Calculated properties

Calculations on a Pca2_1 ZrO2 (111) slab in vacuum (5 cation layers) (polar c axis, +3% in-plane biaxial strain, unpassivated) with r2SCAN+rVV10 (remark: not checked against measurements) yield a longitudinal in-plane stress along the cell's 7.39 Å side in an equally strained bulk crystal (tension taken as positive) of 8.37 GPa, an in-plane stress perpendicular to the 7.39 Å cell edge in the bulk crystal at the same strain (tensile positive) of 8.00 GPa and an unsigned in-plane shear stress of the strain-matched bulk in the direction of the 7.39 Å cell edge of 1.00 GPa.